compound; symmetry; system; method; remark; result
ordered Mg0.75Cd0.25Te; No. 215; H substitutional on Te (H_Te), an ordered alloy; r2SCAN+rVV10; -; "QTAIM charge of the H atom with the defect in the +1 charge state -0.83 e; QTAIM charge of the H atom with the defect in the -1 charge state -0.85 e"
interstitial H in a stack of amorphous Al2O3 between TiN(001) electrodes with 5.2 more O per nm²; -; 3.2 Å inside the electrode from interface 1, 8.6×10¹³ per cm²; PBEsol; one site in one model; atoms-in-molecules (AIM) net charge on the hydrogen atom -0.33 e